formula  space group  theory  energy of mixing from Ga3SiCN3 and Ga3SiCP3 in the Pm structure [meV/atom]
monoclinic Ga$_{3}$SiCPN$_{2}$  No. 6  RPA@r2SCAN  149.1